Computed values

HSE06-D3(BJ)//r²SCAN+rVV10 with a CCSD(T) cluster correction run on α-cristobalite SiO2(101) surface with 4.9 NH2 groups per nm², etch step (*O)2SiF2 + HF(g) + HF(g) → (*O)SiF3 + *OH + HF(g) (HF breaking the Si-O back bond, with a second HF as the proton's relay; once the site has reacted with 1 HF), periodic slab with a lateral area of 1.63 nm² (remark: not checked against measurements; a better way to the gas may need less; the surface is metastable, as it has a lower form) finished: desorption energy E_des of the volatile product = 0.40 eV
RPBE//r²SCAN+rVV10 run on Ge(111), with one H on each top Ge atom, etch step (*Ge)GeI3 + I(g) → *Ge• + GeI4(g) (I• breaking the last Ge-Ge back bond), 1.25 nm² cell (remark: not checked against measurements; its electronic state is in doubt; other bonds change too) finished: ΔE_des of the gaseous product = -0.27 eV
HSE06-D3(BJ)//r²SCAN+rVV10 run on amorphous Si3N4 surface with 4.3 F/nm² and 4.3 NH/nm², etch step (*N)2(*NH)SiF + HF(g) + H2O(g) → (*N)(*NH)SiF2 + *NH + H2O(g) (HF breaking the Si-N back bond (to *N), with H2O as the proton's relay), Si site, starting coordination 1 F (1.59 Å) + 3 N (1.69, 1.80, 1.84 Å), rupture of the 1.80 Å bond, lateral cell area 1.16 nm² (remark: not checked against measurements; a better way to the gas may need less; a ligand bridges two atoms, which the equation doesn't show; its edge-sharing tetrahedra may be unusually reactive; one patch of a glass that a learned potential made; one site of one small amorphous model; the surface is metastable, as it has a lower form) finished: desorption energy E_des of the volatile product = 0.48 eV
HSE06-D3(BJ)//r²SCAN+rVV10 run on (10-10)-oriented GaN with one Ga–NH2 bond per surface Ga and one N–H bond per surface N, etch step *Ga + *NH + HF(g) + H2O(g) → *Ga-F + *NH-H + H2O(g) (HF splitting its H-F bond over Ga and NH, with H2O as the proton's relay), periodic slab with a lateral area of 0.99 nm² (remark: not checked against measurements; a better way to the gas may need less) finished: desorption energy E_des of the volatile product = 0.86 eV
HSE06-D3(BJ)//r²SCAN+rVV10 run on pristine α-Al2O3(1-102), etch step *Al + *OH + HF(g) → *Al-F + H2O(g) (HF turning OH into H2O; once the site has reacted with 1 HF), periodic slab with a lateral area of 1.22 nm² (remark: not checked against measurements; a better way to the gas may need less) finished: desorption energy E_des of the volatile product = 2.42 eV
rev-vdW-DF2//r²SCAN+rVV10 run on fluorinated m-ZrO2(-111) with 18.0 F/nm², ligand transfer F* + BBr3 → Br* + BFBr2, which hands Br to a top Zr atom (originally bonded to 5 F and 3 O), lateral cell area of 1.33 nm² (remark: not checked against measurements; includes a rearrangement after desorption; the starting site has a lower form; the surface is metastable, as it has a lower form) finished: ΔE_des of the gaseous product = -0.36 eV
HSE06-D3(BJ)//r²SCAN+rVV10 run on hydrogen-passivated Si(100)-2×1 surface with one H bonded to each dimer Si atom, reaction Si-H* + Sn(iPr)(NMe2)3 → Si-Sn(iPr)(NMe2)2* + HNMe2 (ligand exchange on a hydrogen-ended surface), periodic cell with a 1.18 nm² cross section (remark: not checked against measurements; includes a rearrangement after desorption) finished: volatile by-product desorption energy = -0.43 eV